Simulation summary

formula	symmetry	system	functional	highest spin moment of any atom [Bohr magnetons]
AlNiF6	R-3, #148	on the lattice of CrNiF6	DFT-HSE06	2.397